{"formula": "AgSnSe2 (silver tin diselenide)", "sg": "P4/mmm", "xc": "r2SCAN", "real part of the dielectric function at 633 nm": 11, "optical dielectric constant (imaginary part, 633 nm)": 7.4}
{"formula": "Fe2Ge4La3Pd2", "sg": "Immm", "xc": "r2SCAN", "5d-projected electron count per La site in the occupied bands": 2.0, "DOS-weighted average of E − EF over occupied La 5d states [eV]": -2.51, "4f-projected electron count per La site in the occupied bands": 0.2, "DOS-weighted average of E − EF over occupied La 4f states [eV]": -1.71, "3d-projected electron count per Fe site in the occupied bands": 6.7, "DOS-weighted average of E − EF over occupied Fe 3d states [eV]": -2.64}